Computed values

We ran HSE06 + one-dimensional multiphonon theory on the point defect Ti_Hf in HfO₂ (Pca2₁) (net magnetization 1 μB (q = -1), 2 μB (q = -2)) (remark: such values missed their lab check badly, and real capture can be far faster) and found that its direct multiphonon capture cross-section at 300 K (electron capture at charge -1) is 4.5e-17 cm², its direct multiphonon capture cross-section at 150 K (electron capture at charge -1) is 1.3e-17 cm², its direct multiphonon capture cross-section at 450 K (electron capture at charge -1) is 7.1e-17 cm², its direct multiphonon capture coefficient at 300 K (electron capture at charge -1) is 3.8e-10 cm³/s and its activation energy of the capture cross-section near 300 K (electron capture at charge -1) is 0.04 eV.
When the Ca_Ga-Hᵢ associate in wurtzite GaN (P6₃mc) (net magnetization 1 μB (q = +1), 0 μB (q = 0)) is calculated with HISS + one-dimensional multiphonon theory with HSE06 coupling (remark: such values missed their lab check badly, and real capture can be far faster), the direct multiphonon capture cross-section at 300 K (hole capture at charge 0) is 7.1e-15 cm².
We ran HISS + one-dimensional multiphonon theory with HSE06 coupling on the point defect Siᵢ in β-Si₃N₄ (P6₃/m) (net magnetization 0 μB (q = 0), 1 μB (q = -1)) (remark: the spin is unsure; a lower electronic state was found; one vibration describes it poorly; from an extrapolated curve; near or past the s-wave limit, so it only shows fast capture; depends on where the coupling is taken; such values missed their lab check badly, and real capture can be far faster) and found that its direct multiphonon capture cross-section at 300 K (electron capture at charge 0) is 1.9e-13 cm².